First-principles data

BAs in F-43m, In on B's site at the B core of the 90° Shockley partial, Burgers vector 1/6⟨112⟩, line along ⟨110⟩, glide plane (111), core structure: glide set, with the double-period reconstruction, one defect per 13.5 Å of line
functional: r2SCAN
d_min(In–X) in bulk, X = any neighboring atom, charge state 0: 2.41 Å
net charge on the indium atom from Löwdin population analysis, for the bulk defect with total charge 0: 0.17 e
ΔV_rel (bulk, q = 0): 24.1 Å3